near-interfacial In_i defect in an a-Al2O3/a-InGaZn4O7 stack, 4.5 Å into the amorphous Al2O3 from interface 2, bonded to 6 O at charge +3, bonded to 1 Al + 1 O at charge +1 by DFT (r2SCAN) (remark: one site in one model; one charge is only metastable; the same calculation in HSE06 missed its lab check) => thermodynamic transition level ε(+3/+2) relative to the valence band maximum of amorphous InGaZn4O7 2.75 eV, thermodynamic transition level ε(+3/+1) relative to the valence band maximum of amorphous InGaZn4O7 2.25 eV, thermodynamic transition level ε(+2/+1) relative to the valence band maximum of amorphous InGaZn4O7 1.75 eV
regular O atom (as a self-trapping site) near the interface of amorphous HfO2 on amorphous InGaZn4O7, z = 3.7 Å into a-HfO2 (z = 0 at interface 1), bonding neighbors: 2 Hf by HISS (remark: one site in one model; the same calculation in HSE06 missed its lab check) => thermodynamic transition level ε(+2/0) relative to the valence band maximum of amorphous InGaZn4O7 1.63 eV